DFT results

Zr5AsS4 in Immm; r²SCAN; average volume per atom 18.4 Å3/atom
chalcopyrite copper gallium telluride in I-42d, (110) surface plane; band alignment (HSE06, as a correction to r2SCAN+rVV10); HER driving force of conduction-band electrons at pH 7 from HSE06 0.49 eV; E(O₂/H₂O) − E_V (HSE06, pH 7) -0.14 eV; HSE06 limiting driving force for water splitting at pH 7 on the most stable surface -0.14 eV
Co3Ni in P63/mmc, (10-10) surface; r²SCAN; WF 4.76 eV
ordered Bi2Te2.5S0.5 in R-3m; the study of doping limits (r2SCAN+rVV10, against HSE06's band edges); Fermi-level limit for hole doping, measured upward from the top of the valence band -0.07 eV; n-type doping limit below the CBM -0.27 eV
ordered In0.5Ga0.5Bi in I-42d, (110) surface plane; r²SCAN; γ_surf 0.36 J m⁻²
CdAsO2Cl in P21/m; r2SCAN+rVV10, averaged at 300 K; direction-averaged hole mass 1.86 m_e
Zr2Nb2C3 in C2/m, (31-1) surface plane; r²SCAN; meta-GGA (r2SCAN) adsorption energy for *F -2.359 eV
Ag3SF in R3; r²SCAN; crystal density 6.97 g cm⁻³; energy of cohesion 3.05 eV/atom
Th2AsON in P3m1; HSE; calculated min. direct gap 1.69 eV; crystal density 9.58 g cm⁻³; formation energy with respect to competing phases -14 meV atom⁻¹
brizziite (sodium antimonate), (0001) surface plane; HSE06, as a correction to r2SCAN; EA (HSE06) 1.78 eV; ionisation energy (IE) of the most stable crystal face calculated with HSE06 6.54 eV
NaCl-type cadmium telluride, (311) surface plane; r2SCAN+rVV10; γ_surf 0.53 J m⁻²
Ta5Ga3B in P63/mcm, (10-10) surface plane; RPBE; E_ad of H using RPBE -0.766 eV
Ho2NiAs2 in P63/mmc; r²SCAN; crystal density 8.86 g cm⁻³; formation energy with respect to competing phases 31 meV atom⁻¹; density of states at the Fermi level 0.22 per eV per atom
MoTe6O6F30 in P-1; r2SCAN+rVV10; K_0 18 GPa
CaNi3ZnAl in P-6m2; r²SCAN; modulus of elasticity in shear 64 GPa; Young's modulus of elasticity 162 GPa
ordered Zr0.5Ti0.5Mn2 in C2/m; r²SCAN; largest atom-resolved magnetic moment 3.31 Bohr magnetons; saturation magnetic polarisation J_s 0.00 T; modulus of the electron spin polarization P(E_F) 0.00 %
ordered ZnTe0.5S0.5 in Cm, neutral vacancy on the S sublattice; r2SCAN+rVV10; net moment change per monovacancy (ΔM_vac) 0.00 Bohr magnetons
Pb2MnTeO6 in C2/m; r2SCAN+U; modulus of elasticity in shear 37 GPa; Young's modulus of elasticity 102 GPa
NbGeAs in P4/nmm; GGA-PBEsol; K_0 154 GPa
Fe5Ga3 in Cmmm, (010) surface; r²SCAN; γ_surf 1.72 J m⁻²
ErAgTe2 in P3m1, (10-11) surface plane; r²SCAN (remark: may be polar); γ_surf 0.33 J m⁻²
FeBi in P63/mmc, (11-22) surface plane; r²SCAN; WF 4.17 eV
Ti3MoIr2 in Cmmm, interstitial O; r²SCAN; single-atom oxygen binding energy in the host 1.80 eV; change in cell volume induced by one extra oxygen atom 9.9 Å³; change in the cell's net magnetic moment due to a single oxygen interstitial 0.00 Bohr magnetons
Hg7Cd24InSe32 in P-43m; r2SCAN+rVV10; formation energy -0.61 eV/atom